Compound	Symmetry	System	Theory	Remark	Result
one Kr atom on free-standing graphene with a six-atom hole (one ring) whose 6 rim atoms each carry one H	-	at its physisorption site	r2SCAN+rVV10	-	distance from the sheet's mid-plane 2.64 Å; lateral distance from the defect's centre 0.03 Å; Bader charge of Kr 0.01 e; shortest distance from the guest Kr to the sheet's H 3.21 Å; largest displacement of an atom of the sheet 0.04 Å; net spin moment 0.00 μB
polar orthorhombic (Pca21) ZrO2 with Y on 6.25% of the cation sites and Ta on 6.25% of the cation sites	-	clamped to the polar phase's (001) plane at 0% biaxial strain, in its own lowest orientation, one quasi-random Zr28Y2Ta2O64 cell	r2SCAN+rVV10	-	volume per cation site 34.02 Å³; mean in-plane stress (positive if tensile) 0.0 GPa
perovskite (SrTiO<sub>3</sub>)_8 containing 1 substitutional Zn at Sr positions	-	stress-free, space group Amm2, pseudocubic axes a ≤ b ≤ c	PBEsol on r2SCAN+rVV10 geometries	not checked against measurements	mean Born effective charge of Ti along a 7.01 e; mean Born effective charge of Ti along b 6.21 e; mean Born effective charge of Ti along c 6.21 e; mean Born effective charge of O along a -3.16 e; mean Born effective charge of O along b -2.92 e; mean Born effective charge of O along c -2.92 e
a-Si<sub>3</sub>N<sub>4</sub> with an areal density of 4.3 per nm² for NH<sub>2</sub> and 4.3 per nm² for NH	-	reaction [CH3O3S]* + Hf(NMe2)4 → NMe2* + [CH3O3S]Hf(NMe2)3 (Hf(NMe2)4 = tetrakis(dimethylamido)hafnium) at a full inhibitor layer of methanesulfonic acid (bound by MeSO3H + NH2* → CH3SO3* + NH3; 3.4 per nm²), less one molecule per cell,, A = 1.16 nm² per cell	r2SCAN+rVV10	not checked against measurements; an unconfirmed saddle; its edge-sharing tetrahedra may be unusually reactive; one patch of a glass that a learned potential made; the slab has a lower form	transition-state energy (relative to the separated reactants) 0.67 eV; activation barrier (from the adsorbed state) 1.69 eV
a-In-Ga-O (cation ratio In:Ga = 1:5)	-	O atom (bonded to 1 In and 2 Ga; 2.37 Å from the defect) at an O vacancy (charge +2; the missing O was bonded to 1 In and 3 Ga; nearest metals In at 2.0 Å, Ga at 2.2 Å, Ga at 2.4 Å, Ga at 2.8 Å and Ga at 3.3 Å)	r2SCAN meta-GGA	such values missed their lab check; a learned potential made the glass; includes a lasting rearrangement of the glass	quadrupole coupling C_Q of ¹⁷O 5.57 MHz; field-gradient asymmetry η 0.41
HMe-amd adsorbed on Al/Rh-terminated RhAl(110)	-	HMe-amd: N,N'-dimethylacetamidine	detailed balance with unit sticking on r2SCAN+rVV10//rev-vdW-DF2	the same calculation in rev-vdW-DF2 missed its lab check on binding energies	log10 of the desorption rate constant in s⁻¹ (200 °C) 4.0; log10 of the desorption rate constant in s⁻¹ (300 °C) 6.8; log10 of the desorption rate constant in s⁻¹ (400 °C) 8.7
amorphous Al<sub>2</sub>O<sub>3</sub> with 7.2×10¹⁴ OH/cm²	-	reaction O-H* + SiH3Cl → O-SiH3* + HCl, A = 1.11 nm² per cell	rev-vdW-DF2//r2SCAN+rVV10	r2SCAN+rVV10 missed its lab check on barriers; a higher saddle may lie on the way; includes a surface proton's move; one patch of a glass that a learned potential made; other bonds change too; the saddle may be that of another motion; the slab has a lower form	activation barrier (from the adsorbed state) 0.70 eV
•Si≡(Ge,O,Si) dangling bond near the interface of the HfO<sub>2</sub>/SiO<sub>2</sub>/Si<sub>0.5</sub>Ge<sub>0.5</sub>(001) stack with the Si<sub>0.5</sub>Ge<sub>0.5</sub> strained to Si	-	0.4 Å into the Si0.5Ge0.5 from interface 4, the lower (001) face of Si0.5Ge0.5 against SiO2, total charge +1, reaction: Si-H + H on an anion → bare Si + H2	HISS	one path at one site in one model; the reactants have a lower arrangement; the same calculation in HSE06 missed its lab check	energy of the initial state relative to the neutral dangling bond alone, H2 in the gas and a hole at the valence edge of Si0.5Ge0.5 -0.36 eV
InGaZnO<sub>4</sub> (amorphous)	-	O atom (bonded to 2 In, 1 Ga and 1 Zn at 1.94 to 2.24 Å), sample 1, generated by quenching, no defect introduced	LAK on r2SCAN geometries	such values missed their lab check; a learned potential made the glass	quadrupole coupling C_Q of ¹⁷O -1.63 MHz
gas-phase reaction EtCpH → cyclo[C(CHCH3)CHCHCHCH] + H2	-	EtCpH: 1-ethylcyclopentadiene	RPBE//PBE0-D3(BJ)	the same calculation in ωB97M-V missed its lab check on main-group barriers	activation enthalpy at 298 K (one step) 350.4 kJ/mol
a-In-Zn-O (cation ratio In:Zn = 1:1)	-	O atom (of a hydroxyl; neighbours Zn at 1.96 Å (which has 4 O), Zn at 2.03 Å (5 O), Zn at 2.04 Å (4 O); H at 1.031 Å; 1.03 Å from the defect) at interstitial H (charge -1; as a hydroxyl; nearest metals Zn at 2.5 Å, Zn at 2.6 Å, Zn at 2.7 Å, In at 2.8 Å and Zn at 3.0 Å)	r2SCAN meta-GGA	such values missed their lab check; a learned potential made the glass; it may ionize in a larger cell; metals trap two of the electrons, and in HSE06 such forms are almost never as stable as charge +1; includes a lasting rearrangement of the glass	quadrupole coupling C_Q of ¹⁷O -2.87 MHz; field-gradient asymmetry η 0.48
zinc-blende SiGe	F-43m	interstitial vanadium (V, which isn't a vacancy), an ordered alloy, net spin 3 μB at charge +2 and 4 μB at charge +1	DD-r2SCAN	such values missed their lab check	emission width at 0 K (electron capture at charge +2) 0.04 eV; emission width at 0 K (hole capture at charge +1) 0.04 eV